Computed values

gas-phase ion-pair formation e⁻ + SnMeI → SnMe⁺ + I⁻ + e⁻ / r²SCAN-D4//ωB97X-D3(BJ) (remark: not checked against measurements) / 0 K thermochemical threshold energy 6.71 eV